Simulation summary

| crystal | symmetry | system | method | remark | result |
|---|---|---|---|---|---|
| BaMoS4 | I41/a, #88 | +0.8% biaxial strain in the (001) plane | HSE06 | - | calculated VBM–CBM gap 1.91 eV |
| Cd3In | Pm-3m | +2.4% biaxial strain in the (001) plane | rSCAN | - | cell volume per atom 23.4 Å^3/atom |
| Zr3CoBi | P21/m, #11 | - | LDA | doubtful: it includes the strain energy of another functional's geometry | formation energy from the elements -0.40 eV atom⁻¹ |
| SnGeSi3 | C2/m, #12 | - | SOGGA11 | - | cell volume per atom 23.0 Å^3/atom |
| cubic PuAl3 | - | - | SCAN+rVV10 | not the ground state | electronic density of states near the Fermi level (within about 0.2 eV) 1.960 states/eV per atom; ⟨v_F⟩ 1.344 10⁵ m/s; spin polarization near the Fermi level 80.01 %; largest atomic spin magnetic moment 5.257 μB |
| Sr3Mg2Ag2Sb4 | P-3m1 | - | PET-MAD-S 1.6 (machine-learned potential) | - | shear modulus (VRH average) 27.84 GPa; Hill-averaged Young's modulus 68.24 GPa; elastic constant C11 91.22 GPa; elastic constant C12 30.67 GPa; elastic constant C13 20.05 GPa; elastic constant C33 59.99 GPa |
| ScNbO4 | Cmmm | +1.6% uniaxial strain along [100] | HLE16 | - | one-third of the trace of the high-frequency dielectric tensor 5.726; zero-frequency electronic refractive index (directional average) 2.393 |
| Pd2Zn3 | P-3m1, #164 | +1% biaxial strain in the (0001) plane | SCAN | - | electronic density of states near the Fermi level (within about 0.2 eV) 0.351 states/eV per atom |
| BaPdAgBiSb | Pma2, #28 | at 6 GPa | r2SCAN | - | distance from Pd to its farthest first-shell neighbor 2.773 Å; ΔV/V_0 -7.562 % |
| Ga4AlN2As3 | R3m | - | HSE06 | - | electronic density of states near the Fermi level (within about 0.2 eV) 0.048 states/eV per atom |
| BaLa2Nb2O9 | I4/mmm | +1% uniaxial strain along [100], other dimensions held | HSE06 | - | calculated E_g (direct) 3.210 eV; strain energy 1.194 meV/atom; uniaxial normal stress (compression negative) 3.075 GPa |
| Ga5Al3Se5S3 | P3m1, #156 | at 4.5 GPa | rev-vdW-DF2 | - | average electron effective mass 0.44 m_0 |
| U2Nb | P6/mmm, #191 | - | PET-MAD-S 1.6 (machine-learned potential) | - | lowest Γ-point phonon frequency excluding acoustic modes (imaginary reported as negative) 21.49 cm^-1 |
| TaSi3C4 | Amm2, #38 | at 3 GPa | r2SCAN | - | lattice parameter a 3.133 Å; lattice constant b 6.383 Å; unit-cell parameter c 8.980 Å; mass per unit volume 5.793 g/cm^3; average nearest-neighbor distance ⟨d_NN⟩ 1.911 Å; shortest Si–X distance (X in the first shell) 1.882 Å |
| Ag2MgSiO4 | I-4, #82 | at 8 GPa | r2SCAN | - | average electron effective mass 0.39 m_0 |
| ZrSnTe4 | Cmc21, #36 | +2.25% uniaxial strain along [010] | rev-vdW-DF2 | doubtful: the gap is so narrow that the bands may be crossed or inverted | calculated VBM–CBM gap 0.09 eV |